DFT results

## SrLaFeVO6 (P1, no. 1)
r2SCAN+U results
energy above hull: 34 meV/atom
density: 6.01 g/cm³

## La2MgAg3Zn4 (P-4m2, no. 115)
DFT (r2SCAN) results
permittivity at 633 nm (ε1): -7.7
permittivity at 633 nm (ε2): 13

## Ca2ScMgO (P4/mmm, no. 123)
DFT (r2SCAN) results
wavelength (dip in reflectance): 450 nm
reflectance (dip in reflectance): 36 %

## Zr2V3Si4 (P21/c, no. 14)
DFT (r2SCAN) results
permittivity at 633 nm (ε1): 2.2
permittivity at 633 nm (ε2): 19

## BaGaSbO5 (C2/c, no. 15)
DFT (r2SCAN) results
mean Bader basin volume (Ba): 22.9 Å³
mean Bader basin volume (Ga): 9.1 Å³
mean Bader basin volume (Sb): 8.9 Å³
mean Bader basin volume (O): 14.6 Å³

## La2MgSn8 (P4/mmm, no. 123)
DFT (r2SCAN) results
plasma frequency: 5.25 eV
rms Fermi velocity: 7.62 ×10⁵ m/s
resistivity times mean free path: 14.8 ×10⁻¹⁶ Ω m²
lowest plasma frequency: 4.82 eV
highest plasma frequency: 5.46 eV
resistivity times mean free path along best axis: 13.9 ×10⁻¹⁶ Ω m²

## C26H38Ge2N4 (P-1, no. 2)
r2SCAN+rVV10 results
field gradient Vzz (Ge): -24.0 ×10²¹ V/m²
field gradient's asymmetry (Ge): 0.53
quadrupole coupling size (Ge): 114 MHz
highest NQR line (Ge): 18.5 MHz

## LaMg2SnSi (I4mm, no. 107)
DFT (r2SCAN) results
mean Bader basin volume (La): 25.6 Å³
mean Bader basin volume (Mg): 7.3 Å³
mean Bader basin volume (Sn): 42.5 Å³
mean Bader basin volume (Si): 38.0 Å³

## MnPd5Ag2 (I4/mmm)
DFT (r2SCAN) results
states at the Fermi level: 0.71 per eV per atom

## KSrRhO3 (C2/m, no. 12)
DFT (r2SCAN) results
electrons per atom (filled shells, K 3p): 6.0
band centre from the Fermi level (filled shells, K 3p): -13.57 eV
electrons per atom (filled shells, Rh 4d): 7.3
band centre from the Fermi level (filled shells, Rh 4d): -3.37 eV
electrons per atom (filled shells, O 2p): 5.1
band centre from the Fermi level (filled shells, O 2p): -3.49 eV

## ScCrPd4Ga2 (P4/mmm, no. 123)
DFT (r2SCAN) results
volume: 15.1 Å³ per atom

## TaO2 (I41/a)
DFT (r2SCAN) results
elastic constant (C11): 328 GPa
elastic constant (C12): 205 GPa
elastic constant (C13): 197 GPa
elastic constant (C33): 449 GPa
elastic constant (C44): 108 GPa
elastic constant (C66): 115 GPa